surface reaction RuH2(PF3)3_ads → RuH2(PF3)2_ads + PF3_ads over Ru(0001) / r2SCAN+rVV10//rev-vdW-DF2 (remark: this method puts whole depositions too far uphill; a ligand is bound by another atom than usual) / reaction energy for separately adsorbed reactants and products: -0.46 eV